* dhcp palladium: optB88-vdW electronic density of states near the Fermi level (within about 0.2 eV) 2.287 states/eV per atom, mean magnitude of the group velocity on the Fermi surface 2.164 10⁵ m/s
* AgBiBrCs2I5 (space group I4mm, tetragonal): GGA-PBEsol directionally averaged hole effective mass (harmonic mean) 0.312 m_0, polycrystalline shear modulus in the Voigt-Reuss-Hill approximation 8.65 GPa, E_VRH 23.05 GPa, highest zone-center phonon frequency of the computed cell 141.7 cm-1, ν_VRH 0.333, vL (polycrystal) 2.571 km s⁻¹
* Fe2Co3NiO8 (space group R-3m): RPBE (remark: doubtful) electronic density of states near the Fermi level (within about 0.4 eV) 0.376 states/eV per atom, spin polarization near EF -77.72 %, largest local spin magnetic moment μ_spin 3.496 μ_B
* AlAs3Ga2(010) (space group Imm2, orthorhombic), 18.3 Å slab: vdW-DF-cx calculated Eg (direct) 0.973 eV
* 2H-TaS2 (space group P63/mmc), sheet, 1 layer: vdW-DF-cx formation energy -1.2 eV atom⁻¹
* Ge4ScTa(110) (space group F222, orthorhombic), 4.4 Å slab: r²SCAN (remark: doubtful: it includes the strain energy of another functional's geometry) surface energy σ 1.1 J m⁻²
* GaIn2O6Sc (space group R3, rhombohedral), neutral vacancy on the In sublattice (site 2 of 2), supercell of 40 atoms: GGA-PBEsol total spin magnetic moment of the cell 3 μ_B, largest local spin magnetic moment μ_spin 0.384 μ_B
* hafnium zirconate (space group Pmmn, orthorhombic): GGA-PBE volume per atom 11 Å3/atom